[r2SCANh] Hf3RbCs2Ge3SbO16 (Pc, #7): computed least direct gap = 5.21 eV, density = 4.53 g/cm³, energy above competing phases = 22 meV/atom
[DFT (r2SCAN)] calcium scandium nitride (Ca4Sc3N5) (R-3m, #166): density = 3.04 g/cm³, energy above competing phases = 87 meV/atom, cohesive energy = 5.15 eV/atom, states at Fermi level = 0.11 per eV per atom
[r2SCAN+DMFT at 600 K with no U on the anions, paramagnetic, at long wavelengths] TiNb2V2O6 (Cmcm), double counting: following, bands: r2scan, kelvin: 600, wavelength: 633: long-wave refractive index by DMFT = 3.24
[r2SCAN+rVV10] magnesium zinc antimonide (Mg3ZnSb4) (P21, #4): density = 4.79 g/cm³, energy above competing phases = 51 meV/atom, cohesive energy = 2.57 eV/atom